Task: estimate the r²SCAN result for Th3P4-type Th3Sb4.
Answer: calculated density 9.27 g cm⁻³, energy above the convex hull of competing phases -88 meV per atom and E_coh per atom 5.11 eV atom⁻¹

Task: estimate the r²SCAN result for PdPtBe2 in P21.
Answer: calculated density 11.38 g cm⁻³, energy above the convex hull of competing phases 121 meV per atom, E_coh per atom 4.92 eV atom⁻¹ and density of states at the Fermi level 0.31 per eV per atom

Task: estimate the r²SCAN+D4 result for SbBr4Cl in P-1.
Answer: calculated density 3.77 g cm⁻³

Task: estimate the r²SCAN result for Ni3SnSiP in Cmc21.
Answer: calculated density 7.16 g cm⁻³, energy above the convex hull of competing phases 33 meV per atom, E_coh per atom 4.61 eV atom⁻¹ and density of states at the Fermi level 0.28 per eV per atom

Task: estimate the r²SCAN result for LaTa3O9 in P-3m1.
Answer: calculated density 7.48 g cm⁻³ and E_coh per atom 7.37 eV atom⁻¹

Task: estimate the r²SCAN result for NaTcO(PO4) in Pna21.
Answer: calculated density 3.59 g cm⁻³, energy above the convex hull of competing phases 18 meV per atom and E_coh per atom 5.24 eV atom⁻¹

Q: What does GGA-PBE give for RhPtGa2 in Fm-3m?
A: The calculated density is 12.37 g cm⁻³, the energy above the convex hull of competing phases is 108 meV per atom, the E_coh per atom is 4.66 eV atom⁻¹ and the density of states at the Fermi level is 0.79 per eV per atom.

Task: estimate the r²SCAN+rVV10 result for K4BeAs2 in R-3m.
Answer: calculated density 2.22 g cm⁻³ and E_coh per atom 2.51 eV atom⁻¹

Q: What does GGA-PBE give for UVN2 in Pnma?
A: The calculated density is 11.47 g cm⁻³, the energy above the convex hull of competing phases is -71 meV per atom, the E_coh per atom is 6.85 eV atom⁻¹ and the density of states at the Fermi level is 0.70 per eV per atom.

Q: What does r²SCAN+D4 give for PCl5 in Pbcm?
A: The calculated density is 2.15 g cm⁻³ and the energy above the convex hull of competing phases is 17 meV per atom.
Measurements on PCl5 (tetragonal, P4/n) find a density of 2.12 g/cm³.

Task: estimate the GGA-PBE result for CuBS2 in Pna21.
Answer: calculated density 4.01 g cm⁻³, energy above the convex hull of competing phases -23 meV per atom and E_coh per atom 4.32 eV atom⁻¹

Task: estimate the GGA-PBE result for YCu5S4 in P2/m.
Answer: calculated density 5.15 g cm⁻³, energy above the convex hull of competing phases 23 meV per atom and E_coh per atom 4.03 eV atom⁻¹

Task: estimate the r²SCAN+U result for Sr5V2P2O6 in P63/mmc.
Answer: calculated density 3.66 g cm⁻³

Task: estimate the r²SCAN+rVV10 result for Fr2PdBr4 in P4/mmm.
Answer: calculated density 4.83 g cm⁻³ and energy above the convex hull of competing phases 25 meV per atom

Q: What does r²SCAN+rVV10 give for Zr3Pt3Sb4 in I-43d?
A: The calculated density is 10.72 g cm⁻³, the energy above the convex hull of competing phases is 37 meV per atom and the E_coh per atom is 5.66 eV atom⁻¹.

Q: What does r²SCAN give for NiVReO6 in P42nm?
A: The calculated density is 7.07 g cm⁻³, the energy above the convex hull of competing phases is 41 meV per atom, the E_coh per atom is 5.68 eV atom⁻¹ and the density of states at the Fermi level is 0.08 per eV per atom.

Q: What does r²SCAN+U give for Mn2CrCl6 in Pnnm?
A: The calculated density is 3.04 g cm⁻³.

Q: What does r²SCAN+rVV10 give for BaMgSiS4 in I-4?
A: The calculated density is 2.98 g cm⁻³, the energy above the convex hull of competing phases is 64 meV per atom and the E_coh per atom is 4.59 eV atom⁻¹.

Q: What does GGA-PBE give for YNi2Ge2 in I4/mmm (ISPIN = 1)?
A: The calculated density is 7.17 g cm⁻³, the E_coh per atom is 4.93 eV atom⁻¹ and the density of states at the Fermi level is 0.66 per eV per atom.

Task: estimate the r²SCAN+U+rVV10 result for Pb8FeSi6O21 in C2/c.
Answer: calculated density 6.22 g cm⁻³ and energy above the convex hull of competing phases 72 meV per atom

Task: estimate the r²SCAN result for LaLu2Y2S5 in I4/mmm.
Answer: calculated density 6.43 g cm⁻³, energy above the convex hull of competing phases 51 meV per atom, E_coh per atom 5.74 eV atom⁻¹ and density of states at the Fermi level 0.47 per eV per atom

Q: What does r²SCAN give for W3MoSi8 in P4/mmm?
A: The calculated density is 9.00 g cm⁻³, the energy above the convex hull of competing phases is -1 meV per atom, the E_coh per atom is 5.93 eV atom⁻¹ and the density of states at the Fermi level is 0.06 per eV per atom.

Task: estimate the r²SCAN+rVV10 result for LiCu3Se3 in Pmmn.
Answer: calculated density 5.39 g cm⁻³, E_coh per atom 3.56 eV atom⁻¹ and density of states at the Fermi level 0.534 per eV per atom

Task: estimate the PBE+U result for CsTlMnCl6 in F-43m.
Answer: calculated density 3.54 g cm⁻³ and density of states at the Fermi level 0.02 per eV per atom

Task: estimate the r²SCAN result for RbBiCu2F8 in I422.
Answer: calculated density 5.31 g cm⁻³, energy above the convex hull of competing phases 30 meV per atom and E_coh per atom 3.78 eV atom⁻¹

Q: What does r²SCAN+U give for LiMnVCl6 in Pnn2?
A: The calculated density is 2.82 g cm⁻³ and the energy above the convex hull of competing phases is 29 meV per atom.

Q: What does r²SCAN give for Mn6OsGe in Fm-3m?
A: The calculated density is 8.87 g cm⁻³, the E_coh per atom is 4.00 eV atom⁻¹ and the density of states at the Fermi level is 0.69 per eV per atom.

Task: estimate the r²SCAN+U result for NiMn(BO3)F in Pna21.
Answer: calculated density 4.43 g cm⁻³ and energy above the convex hull of competing phases 11 meV per atom

Q: What does r²SCAN+rVV10 give for BiHgOBr2 in C2/m?
A: The calculated density is 8.08 g cm⁻³, the energy above the convex hull of competing phases is 22 meV per atom and the E_coh per atom is 2.77 eV atom⁻¹.

Q: What does r²SCAN give for KB2PO6 in P21?
A: The calculated density is 2.96 g cm⁻³, the energy above the convex hull of competing phases is 30 meV per atom and the E_coh per atom is 5.85 eV atom⁻¹.

Q: What does GGA-PBEsol give for TiRh6B3 in P63mc?
A: The calculated density is 10.01 g cm⁻³ and the density of states at the Fermi level is 0.76 per eV per atom.

Task: estimate the r²SCAN result for Ti3Ni in Pm-3n.
Answer: calculated density 5.63 g cm⁻³, energy above the convex hull of competing phases 32 meV per atom, E_coh per atom 4.85 eV atom⁻¹ and density of states at the Fermi level 0.87 per eV per atom